Simulation summary

aqueous oxidation of the Si-Si bond of SiHF-Si on an edge of a ten-atom cage cut from silicon and capped with H, as on a (100) face (a cluster model of silicon) by peracetic acid, microsolvated by 3 additional H2O, c(etchant) = 1 mol/L, oxidation in multiple steps; ωB97M-V/SMD//B3LYP-D4 (remark: this method missed its lab check); G(reactant complex) − G(separated reactants) at 25 °C: 19.5 kJ mol⁻¹; ΔG(separated reactants → intermediate adduct) at 25 °C: 31.4 kJ mol⁻¹; G(product complex) − G(separated reactants) at 25 °C: -484.4 kJ mol⁻¹